RPBE//rev-vdW-DF2 gives scission of Si3H8* into SiH3SiH2* and SiH3* on Si-terminated WSi2 (112) in its tetragonal form, precovered with 4.0 N(CH3)2 per nm² (in-plane cell area 1.24 nm²) a reverse activation barrier from the separately adsorbed products of 2.60 eV, an Ea,app (from the gas-phase reactant) of 3.45 eV and a transition-state destabilization relative to the clean surface, both energies referenced to the gas (positive = less stable) of 2.44 eV. r²SCAN on r²SCAN+rVV10 geometries predicts that one HCl molecule in amorphous TiSi2O6 (at one cell's bottleneck, in a ring of 3 Ti, 3 Si and 6 O atoms, centred 2.05 Å from the nearest atom of the undisturbed glass, closest contact H to O 2.16 Å) (remark: not checked against measurements; a learned potential made the glass; for the intact gas, which may also react with the glass) has a permeation activation energy EP (maximum along the most favorable pathway through the glass, measured from the free gas) of 1.82 eV and a percolation barrier for diffusion through the glass, measured from the deepest site of 2.02 eV.